Calculated properties

r²SCAN+rVV10 run on RbAlSiO4 [P63] finished: computed band gap = 5.19 eV
HSE06 run on NaCaScO3 [C2] finished: computed band gap = 5.61 eV
PBE run on BEuRh [I4/mmm, no. 139] finished: computed band gap = 0.00 eV
r²SCAN run on Li5SiN3 [C2221] finished: computed band gap = 3.79 eV
PBE run on VMoN2 [P-6m2] finished: computed band gap = 0.00 eV
r²SCAN+rVV10 run on Ag2Cs3Te6 [I4/mmm, no. 139], NSP calculation finished: computed band gap = 0.00 eV
HSE06 run on FO5RbSb2 [Cm, no. 8] finished: computed band gap = 4.60 eV
HSE06 run on CsP [P2_12_12_1, no. 19] finished: computed band gap = 1.51 eV